First-principles data

Sr₂NiRu₃Ge₄ in No. 21; MACE-MPA-0 (machine-learned potential); ΔE_f -0.51 eV atom⁻¹
RuRh4 in R-3m, (10-11) surface, 6.9 Å film; r2SCAN+SOC; work function Φ 4.75 eV
MnPdP (100) surface in No. 129, 5.4 Å film; DFT (r2SCAN); total magnetic moment per atom 1.21 μB/atom
Rh₆Al₂B (111) surface in No. 225, 18.0 Å film; r2SCAN+SOC; calculated electronic band gap 0.00 eV